* Fe3GaPt4 (space group Pmmm): PBEsol density of states N(E) averaged over approximately EF ± 0.2 eV 0.640 states/eV per atom, degree of spin polarisation around EF -41.44 %, maximum local spin moment 2.916 μB, MAE (positive for easy axis) -0.400 meV/atom, MAE per unit volume (positive for easy-axis anisotropy) -4.679 MJ/m³, μ_orb of the most magnetic element 0.071 μB
* TaWMo4CoIr (space group Pmm2): PBEsol density of states N(E) averaged over approximately EF ± 0.2 eV 1.225 states/eV per atom, degree of spin polarisation around EF -3.47 %, maximum local spin moment 0.734 μB
* Sb3Se4 (space group R-3m): LDA density of states N(E) averaged over approximately EF ± 0.2 eV 0.441 states/eV per atom
* Ge3NbRu4 (space group Pmmm): v2-sregTM density of states N(E) averaged over approximately EF ± 0.2 eV 0.386 states/eV per atom
* Al3N2P2Sb (space group P3m1): HSE06 density of states N(E) averaged over approximately EF ± 0.2 eV 0.143 states/eV per atom
* CCe2N2O2 (space group P-3m1), in the unit cell of Sm2CN2O2: OFR2 density of states N(E) averaged over approximately EF ± 0.2 eV 0.712 states/eV per atom, degree of spin polarisation around EF 98.84 %, maximum local spin moment 0.867 μB
* IrLuSi3 (space group I4mm): r2SCAN density of states N(E) averaged over approximately EF ± 0.2 eV 0.241 states/eV per atom
* CdSeTeZn (space group P4/nmm): r2SCAN density of states N(E) averaged over approximately EF ± 0.2 eV 0.285 states/eV per atom
* Cu5NiRh4 (space group P3m1), +1% equibiaxial strain in (0001): HISS density of states N(E) averaged over approximately EF ± 0.2 eV 0.286 states/eV per atom, degree of spin polarisation around EF -13.56 %, maximum local spin moment 1.434 μB
* Mo2PtSe2Te4 (space group P-6m2): LDA density of states N(E) averaged over approximately EF ± 0.2 eV 0.371 states/eV per atom
* BaGe2PdSi (space group I4mm): r2SCAN density of states N(E) averaged over approximately EF ± 0.2 eV 0.378 states/eV per atom
* Hf4TaC5 (space group I4/m): r2SCAN+SOC density of states N(E) averaged over approximately EF ± 0.2 eV 0.166 states/eV per atom
* AgCl4Cu2 (space group P-42m), pressurized to 1 GPa: PBEsol (remark: doubtful: the average over energy may be far from the value at the Fermi level itself, and can even change the other way) density of states N(E) averaged over approximately EF ± 0.2 eV 1.006 states/eV per atom
* Fe2Mn2Pd3 (space group R3m): PBEsol (remark: not the ground state) density of states N(E) averaged over approximately EF ± 0.2 eV 0.804 states/eV per atom, degree of spin polarisation around EF -3.61 %, maximum local spin moment 3.368 μB
* NScSn (space group P-6m2), pressurized to 10 GPa: SCAN+rVV10 density of states N(E) averaged over approximately EF ± 0.2 eV 0.192 states/eV per atom
* Nb2Se3 (space group P21/m), +4.5% shear strain between [001] and [010]: AM05 density of states N(E) averaged over approximately EF ± 0.2 eV 0.514 states/eV per atom